Computed values

| Compound | Symmetry | System | Theory | Remark | Surface energy σ [J/m^2] |
|---|---|---|---|---|---|
| BaZnGa(11-20) | P6$_3$/mmc | d$_{slab}$ = 8.7 Å | GGA-PBEsol | - | 0.76 |
| orthorhombic perovskite LaVO$_3$(100) | - | d$_{slab}$ = 8.2 Å | GGA-PBEsol | not the ground state | 1.30 |
| epsilon-FeSi(001) | P2$_1$3 | d$_{slab}$ = 4.4 Å | GGA-PBEsol | doubtful | 2.56 |
| In3Ga2P2Sb3 | R3m | (11-20) surface, 8.6 Å film | r²SCAN | - | 0.40 |